{"compound": "KPb2(CO3)2F", "space_group": "P63/mmc", "method": "r²SCAN+rVV10", "single-layer thickness (outermost atoms, center to center) [Å]": 4.60, "layer strain upon isolation from the bulk [%]": -0.9, "bulk interlayer spacing [Å]": 6.88, "closest interlayer contact distance [Å]": 2.91}
{"compound": "orthorhombic SiSe2", "space_group": "Ibam", "system": "B on Si's site", "method": "HSE06", "no-phonon line energy for electron trapping by the defect in charge state 0 [eV]": 1.90, "Franck–Condon shift for electron capture at charge 0 [eV]": 0.12, "free-to-bound emission peak (radiative electron capture, initial q = 0) [eV]": 1.78, "luminescence band width at 300 K for capture of an electron by the defect with charge 0 [eV]": 0.19}
{"compound": "MoO3", "space_group": "Pc", "system": "(10-1) surface, ending in half a plane of O over O, from the bulk band edges", "method": "r2SCAN", "ionisation energy [eV]": 8.56, "experiment": "MoO3 (Pnma): ionisation energy 9.5 eV"}
{"compound": "Mg3IrO6 (11-20)", "space_group": "R-3, #148", "system": "terminated by half a layer of Mg, with O beneath, from the bulk band edges", "method": "r2SCAN", "ionisation energy [eV]": 5.94}
{"compound": "CdTe", "system": "Sn migration by the interstitial mechanism, zinc-blende, charge +2", "method": "RPA+ on r²SCAN's orbitals", "remark": "this method missed its lab check", "energy barrier for migration in three dimensions [eV]": 0.81}
{"compound": "CsLaP4O12 (10-2)", "space_group": "P2_1, #4", "system": "terminated by half a layer of O, with O beneath, from the bulk band edges", "method": "HSE06", "ionisation energy [eV]": 9.47}
{"compound": "NaAlP2S6", "space_group": "Fdd2", "system": "(110) surface, ending in 2 S (out of 6 S) over 4 S (out of 6 S) and P", "method": "r2SCAN", "occupied surface-state energy relative to the VBM [eV]": 0.88, "isotropic part of the surface stress tensor (positive for tension) [N/m]": 0.2}
{"compound": "BaSrGa", "space_group": "I4mm, #107", "method": "r²SCAN+rVV10", "layer strain upon isolation from the bulk [%]": -1.0, "bulk interlayer spacing [Å]": 7.35, "closest interlayer contact distance [Å]": 4.62}
{"compound": "Sr2RhTaO6", "space_group": "I4/m", "system": "Ti on Ta's site", "method": "r²SCAN with HSE06 band edges", "remark": "further charges may be stable", "transition level ε(0/-) measured from the VBM [eV]": 0.44, "transition level ε(0/-) measured down from the CBM [eV]": 2.58}
{"compound": "Pb5Zr4TiO15", "space_group": "Cm, #8", "system": "Zr_Ti defect", "method": "HSE06", "transition level ε(0/-) measured from the VBM [eV]": 3.74, "transition level ε(0/-) measured down from the CBM [eV]": 0.26}
{"compound": "BaCu2GeS4", "space_group": "P3121", "system": "Ge on Cu's site", "method": "r²SCAN with HSE06 band edges", "ZPL energy for hole capture by the 0 charge state [eV]": 1.52, "Franck-Condon shift d_FC for capture of a hole by a center of charge 0 [eV]": 0.46, "mean phonon energy E_ph for capture of a hole by the 0 charge state [meV]": 19, "lower bound on the electron–phonon coupling strength (Huang–Rhys S) for hole capture at defect charge 0": 23.8, "classical NMP hole-capture barrier (initial charge state 0) [eV]": 0.61, "luminescence peak if a centre of charge 0 captures a hole radiatively [eV]": 1.06}
{"compound": "B2 TiRe", "system": "dilute Al solute", "method": "r2SCAN", "remark": "it replaces Re", "solution energy E_sol at solute saturation [eV]": -0.04, "ΔV on adding the solute [Å³ per solute atom]": 2.2}
{"compound": "BaZn3(BO3)2F2", "space_group": "P-3", "system": "(01-12) surface, ending in ZnO2F over O", "method": "r2SCAN", "specific surface energy [J/m2]": 0.77}
{"compound": "Sc2GeTe4", "space_group": "C2/m, #12", "system": "Vac_Te defect, site 4i at 0.12 0 0.46, in the growth that favours it most", "method": "r²SCAN+rVV10 with HSE06 band edges", "remark": "further charges may be stable", "defect formation energy of the +2 charge state for E_F at the valence band edge [eV]": 1.69, "defect formation energy of the 0 charge state for E_F at the valence band edge [eV]": 3.02}
{"compound": "TaOI2", "space_group": "C2/m, #12", "system": "self-trapped hole", "method": "r²SCAN+rVV10", "energy gain upon self-trapping [eV]": 0.29, "height of the level above the top of the valence band [eV]": 0.84, "structural distortion energy ΔE_dist [eV]": 0.55, "migration barrier [eV]": 0.16}
{"compound": "3C-SiC", "system": "B_C defect, in the growth that favours it most", "method": "r²SCAN with HSE06 band edges", "remark": "further charges may be stable", "defect formation energy at mid-gap [eV]": 1.88}
{"compound": "cubic Hf3N4", "space_group": "I-43d, #220", "system": "C_N defect, in equilibrium with the phases into which the crystal would decompose", "method": "r²SCAN with HSE06 band edges", "defect formation energy of the +1 charge state for E_F at the valence band edge [eV]": 3.66, "defect formation energy of the 0 charge state for E_F at the valence band edge [eV]": 4.77, "defect formation energy of the -1 charge state for E_F at the valence band edge [eV]": 4.80}
{"compound": "hafnon (HfSiO4)", "system": "N_O–Al_Si", "method": "HSE06", "remark": "Al_Si–N_O(+6) has rearranged away from the named sites; Al_Si–N_O(+6) may not be converged; shallow levels aren't counted", "q_max (most positive stable charge) [e]": 6}
{"compound": "NaZnP", "space_group": "P4/nmm", "system": "self-trapped hole", "method": "r2SCAN", "remark": "no self-trapped carrier was found", "energy gain upon self-trapping [eV]": 0.00}
{"compound": "Si2(CN2)N2", "space_group": "Aea2, #41", "system": "Ti_C defect", "method": "r²SCAN with HSE06 band edges", "number of singly occupied orbitals in the -4 charge state": 0.00}
{"compound": "Ba2CoUO6 (110)", "space_group": "Fm-3m, #225", "system": "terminated by half a layer of O, with Ba2CoUO2 beneath, from the bulk band edges", "method": "HSE06", "ionisation energy [eV]": 6.14}
{"compound": "SrV4O9", "space_group": "P4/n", "system": "(111) surface, ending in O (out of VO2) over O (out of VO2), VO (out of VO2), O, VO (out of VO2) and O, from the bulk band edges", "method": "r²SCAN+U", "ionisation energy [eV]": 6.31}
{"compound": "Ba3As14", "space_group": "P2_1/c, #14", "system": "Ge_As defect, site 4e at 0.29 0.5 0.19, in the growth that favours it most", "method": "r²SCAN+rVV10 with HSE06 band edges", "remark": "further charges may be stable", "defect formation energy at mid-gap [eV]": 0.51}
{"compound": "Hf3O3N2", "space_group": "Cm, #8", "system": "Vac_N defect, site 2a at 0.16 0 0.51, in the growth that favours it most", "method": "r²SCAN with HSE06 band edges", "remark": "further charges may be stable", "defect formation energy at mid-gap [eV]": 1.61}
{"compound": "Y4N2Te3 (100)", "space_group": "P2_1/c, #14", "system": "Te-terminated, with Te and Y beneath", "method": "r²SCAN+rVV10", "specific surface energy [J/m2]": 0.68}
{"compound": "monoclinic HfO2", "system": "Vac_O–Y_Hf", "method": "HSE06", "remark": "shallow levels aren't counted", "q_max (most positive stable charge) [e]": 1, "minimum stable charge [e]": -2}
{"compound": "hexagonal BaAl2O4", "space_group": "P63", "system": "Mg on Al's site, site 2b at 1/3 2/3 0.8", "method": "r²SCAN with HSE06 band edges", "transition level ε(0/-) measured from the VBM [eV]": 1.59, "transition level ε(0/-) measured down from the CBM [eV]": 4.21}
{"compound": "AgMn3Cr8S16", "space_group": "R3m", "system": "(10-14) surface, ending in AgMn over 4 S and Cr4S4", "method": "r2SCAN", "vacuum work function [eV]": 4.62}
{"compound": "LiCaYBr6", "space_group": "P-31c, #163", "system": "Tm_Ca defect", "method": "r²SCAN+rVV10 with HSE06 band edges", "remark": "further charges may be stable", "photoluminescence linewidth at 300 K for recombination of a valence-band hole with the defect in charge state 0 [eV]": 0.39}
{"compound": "SrW2O6 (021)", "space_group": "C2/m, #12", "system": "O-terminated, with O and W beneath", "method": "r²SCAN+U", "local magnetic moment of the topmost W atoms [Bohr magnetons]": 0.35}
{"compound": "BaAu2S2", "space_group": "I4_1/amd, #141", "system": "Vac_S (q = 0) defect, S-rich", "method": "r²SCAN+rVV10", "formation energy [eV]": 2.32}
{"compound": "RbMnCl3 (210)", "space_group": "Pm-3m, #221", "system": "terminated by half a layer of RbCl, with MnCl2 beneath, from the bulk band edges", "method": "HSE06", "ionisation energy [eV]": 7.69}